| Formula | System | Functional | Nearest-neighbor Ca–Mo distance [Å] |
|---|---|---|---|
| one Ca atom on a free-standing 1H-MoSe<sub>2</sub> sheet with an O impurity on one Se site of the upper surface | at the lowest-energy site | r2SCAN+rVV10 | 3.33 |